DFT results

AlYLiSi2 [No. 44], V_Li (q = 0) center, 35-atom cell
functional: GGA-PBE
density of states within about 0.4 eV of the Fermi energy: 0.485 states/eV per atom

Sc5InN6 [C2/m]
functional: GGA-PBEsol
lattice constant a: 16.48 Å
b-axis lattice constant: 3.188 Å
c: 5.508 Å

FeB-type titanium monosilicide [No. 62], (001) surface, 7.4 Å film
functional: GGA-PBEsol
WF: 4.12 eV

Fe6Mn [No. 12]
functional: MEAM (force field)
mean atomic volume: 11.8 Å^3/atom